DFT results

[r2SCAN+D3(BJ)] NaAg3Li2Sb2 (space group P3m1): D(E) averaged from about 0.4 eV below to about 0.4 eV above EF = 0.057 states/eV per atom
[r2SCAN+D3(BJ)] Hf3SSe2Te3 (space group P3m1), -3% biaxial strain in the (0001) plane: lowest q = 0 optical phonon frequency ν_opt (minus sign if imaginary) = 17.78 cm^-1
[SOGGA] ZrRhPdAu (space group Pmmm), -0.8% uniaxial strain along [010]: D(E) averaged from about 0.2 eV below to about 0.2 eV above EF = 0.165 states/eV per atom, mean Fermi velocity ⟨vF⟩ = 3.969 10⁵ m/s, elastic strain energy = 0.634 meV per atom, tension-positive uniaxial stress = -1.583 GPa
[r2SCAN meta-GGA] K3TeO3F3 (space group R3): lowest q = 0 optical phonon frequency ν_opt (minus sign if imaginary) = 64.85 cm^-1, relative permittivity εr (electronic contribution, averaged over directions) = 2.328, static refractive index n(0) averaged over directions = 1.526, birefringence Δn (ne − no) = -0.015
[GGA-PBEsol] CaPbCdO2ICl (space group Cm): vL (polycrystal) = 3.158 km/s, S-wave velocity of the polycrystalline material = 1.684 km/s, θD from the mean sound velocity = 198.4 K
[GGA-PBEsol] Ni4NbWAl6 (space group C2/m): mean atomic volume = 13.2 Å³ per atom
[SevenNet-l3i5 (machine-learned potential)] Li6SbO5I (space group F-43m): mean atomic volume = 13.4 Å³ per atom
[PBEsol0] Ag2HgSnS2Se2 (space group Fmm2), +2.4% biaxial strain in the (001) plane, other dimensions held: theoretical minimum direct band gap = 1.055 eV
[r2SCAN meta-GGA] NbWCr2 (space group Fm-3m) (remark: without LO-TO splitting): ω_max(Γ) = 287 cm^-1
[GGA-PBEsol] CaMg2N2 (space group P-3m1), -1.5% uniaxial strain along [0001]: mean atomic volume = 12.9 Å³ per atom
[GGA-PBEsol] WRh2Cu (space group I4/mmm): lowest q = 0 optical phonon frequency ν_opt (minus sign if imaginary) = 139.8 cm^-1, phonon-limited basal-plane resistivity at 300 K = 11.05 μΩ·cm, phonon resistivity ρph parallel to c at T = 300 K = 7.046 μΩ·cm, electron-phonon coupling parameter = 0.234, mean free path le of conduction electrons at 300 K = 11.51 nm
[GGA-PBEsol] Al2STe2 (space group Imm2): incompressibility = 25 GPa